Simulation summary

* MgCd3S4 (#221): HSE03 (remark: doubtful: it includes the strain energy of another functional's geometry) energy of mixing from CdS and MgS in the Fm-3m structure 21.70 meV/atom